1. β-gallium sesquioxide, pair made of a substitutional Li impurity at the Ga site and a substitutional N impurity at the O site, charge 0, spin 1/2, on the O site with 3 Ga at a mean 1.91 Å and the Ga site with 6 O at a mean 2.00 Å, about C1 symmetry, nucleus: Ga with 3 O at 1.80 to 1.85 Å and 1 N at 1.94 Å, 1.94 Å from the atom with the most spin: HSE06 (remark: the isotropic part lacks core polarization) ⁶⁹Ga principal hyperfine coupling constant (smallest in magnitude) -91.9 MHz, intermediate-magnitude principal value of the ⁶⁹Ga hyperfine tensor -99.8 MHz, largest-magnitude principal value of the ⁶⁹Ga hyperfine tensor -105 MHz
2. wurtzite gallium mononitride, Au in an interstitial position, charge +2, spin 1/2, about Cs symmetry, nucleus: Ga with 4 N at 1.94 to 1.96 Å, 3.24 Å from the atom with the most spin: HSE06 (remark: the isotropic part lacks core polarization) ⁶⁹Ga principal hyperfine coupling constant (smallest in magnitude) -4.92 MHz, intermediate-magnitude principal value of the ⁶⁹Ga hyperfine tensor -5.94 MHz, largest-magnitude principal value of the ⁶⁹Ga hyperfine tensor -6.37 MHz